Computed values

Q: What does DFT-LDA give for ordered In0.75Ga0.25Sb (Pm, no. 6)?
A: The E_f is -0.10 eV/atom.

Task: estimate the DFT (PBE) result for ordered SrHf0.5Ti0.5O3 (P4/mmm, no. 123) (under an applied pressure of 15 GPa) (remark: doubtful).
Answer: harmonic mean of the directional hole effective masses 1.234 m₀